Computed values

[GGA-PBEsol] monoclinic RbAsF4 (#5) (remark: doubtful): hole mass (harmonic mean over directions) = 7.091 m_e
[PET-OMat-S (machine-learned potential)] monoclinic LiGe2P3 (#8): volume = 20.7 Å³/atom
[PET-MAD-S 1.6 (machine-learned potential)] rhombohedral ordered Sn0.4Ge0.6Se0.6Te0.4 (#166): shear modulus (Hill average) = 30.08 GPa, Young's modulus (Hill average) = 75.41 GPa, elastic constant C11 = 88.91 GPa, elastic constant C12 = 27.47 GPa, elastic constant C13 = 37.19 GPa, elastic constant C33 = 77.12 GPa
[PET-OMAD-S (machine-learned potential)] tetragonal MgAg2Sn (#123) (remark: without LO-TO splitting): highest zone-center phonon frequency = 226 cm-1
[HSEsol] tetragonal Ni5PbGe (#123), in the unit cell of Pt5PbGe: density of states within about 0.2 eV of the Fermi level = 0.213 states/eV per atom, shear modulus (Hill average) = 25.79 GPa, Young's modulus (Hill average) = 60.21 GPa, elastic constant C11 = 69.79 GPa, elastic constant C12 = 28.50 GPa, elastic constant C13 = 7.96 GPa
[r²SCAN+rVV10] hexagonal ordered Ga0.5Al0.5Se (#187): volume = 24.8 Å³/atom
[GGA-PBEsol] monoclinic ordered Sr0.5Ca0.5Si0.75Ge0.25N (#6): lattice constant a = 7.176 Å, lattice constant b = 3.648 Å, lattice constant c = 7.327 Å, density = 4.055 g/cm³, mean distance to the nearest neighbour = 1.997 Å, β of the conventional cell = 90.09 °
[DFT-LDA] tetragonal Cu2GeAs2 (#122): formation energy = 0.27 eV/atom
[GGA-PBEsol] tetragonal Sr2ZrAu3Sb4 (#115): density = 8.771 g/cm³, mean distance to the nearest neighbour = 2.904 Å, lattice constant a = 4.537 Å, lattice constant c = 12.36 Å, mean distance from the Au site to its first shell of neighbours = 2.844 Å
[rev-vdW-DF2] orthorhombic CuBiO2 (#28): theoretical band gap = 0.98 eV
[r²SCAN] hexagonal BaNi4O7 (#176): theoretical band gap = 0.00 eV
[HISS] tetragonal yttrium dicarbide, +5.4% shear deformation between [100] and [001]: density of states within about 0.2 eV of the Fermi level = 0.213 states/eV per atom, mean Fermi velocity = 10.73 10⁵ m/s, energy relative to the unstrained cell = 2.928 meV/atom, shear stress = 1.240 GPa
[HSE] tetragonal Pd6SbTe2 (#107), under biaxial strain of +1% in the (001) plane: volume = 19.2 Å³/atom
[PBEsol+SOC] Ba2RuZnO6 (Fm-3m) (remark: not the ground state): density of states within about 0.2 eV of the Fermi level = 0.524 states/eV per atom, largest spin moment on one atom = 1.180 μB, largest orbital moment on one atom, in size = 0.058 μB
[DFT-LDA] triclinic C10H4N2S2 (#2), at p = 2 GPa: hole mass (harmonic mean over directions) = 1.419 m_e
[vdW-DF2] monoclinic ordered Sn2CdS1.5Te1.5 (#10) (remark: doubtful: so small a gap may close between the k-points): theoretical band gap = 0.08 eV
[r²SCAN] Ga4NSb3 (P3m1): volume = 24.5 Å³/atom
[r²SCAN] Ba2CdWO6 (Fm-3m), on the lattice of Ba2ZnWO6: bulk modulus = 205 GPa
[MACE-MPA-0 (machine-learned potential)] monoclinic Sr2Ti3O8 (#12): lowest optical phonon at the zone centre (negative if imaginary) = -82.02 cm⁻¹
[HSE06+D3(BJ)] monoclinic C3H5AuClN (#11) (remark: doubtful): mean electron effective mass = 2.34 m_e
[GLLB-SC] monoclinic C7H3IN4 (#4), at p = 3 GPa (remark: doubtful): hole mass (harmonic mean over directions) = 1.126 m_e
[AM05] tetragonal K2In3 (#139) (remark: doubtful: it includes the strain energy of another functional's geometry): formation energy = -0.12 eV/atom
[TPSS] metallic rhodium (Rh), under biaxial strain of +2% in the (110) plane: density of states within about 0.2 eV of the Fermi level = 1.400 states/eV per atom, mean Fermi velocity = 5.719 10⁵ m/s, energy relative to the unstrained cell = 19.84 meV/atom, mean in-plane stress, positive in tension = 11.07 GPa
[DFT-LDA] trigonal ordered CaCd0.5Zn0.5OS (#156): volume = 17.5 Å³/atom